Compound, Space group, Case, measured, Theory, Result
magnesium metasilicate (MgSiO₃), #161, 4.5 GPa, "MgSiO3 (enstatite, Pbca) at ambient pressure: band gap = 8.8 eV (300 K, normal-incidence specular reflectance)", hybrid DFT (HSE06), calculated smallest direct gap 7.901 eV
cobalt distannide (CoSn₂), #140, "uniaxial ε_[110] = +3%, ε_⊥ = 0", -, DFT (PBEsol), "electronic density of states near the Fermi level (within about 0.2 eV) 0.507 states/eV per atom; E_strain 10.32 meV per atom; σ (uniaxial, tension positive) 5.949 GPa"